First-principles data

When CaInF6 (Fm-3m) (-1.5% biaxial strain in the (001) plane) is calculated with BEEF-vdW (remark: doubtful: the average over energy may be far from the value at the Fermi level itself, and can even change the other way), the density of states within about 0.2 eV of the Fermi level is 1.710 states/eV per atom. We ran PBEsol+SOC on Rb3OsSe4 (I4/mmm) and found that its density of states within about 0.2 eV of the Fermi level is 0.673 states/eV per atom, its largest spin moment on one atom is 0.490 μB and its largest orbital moment on one atom, in size is 0.013 μB.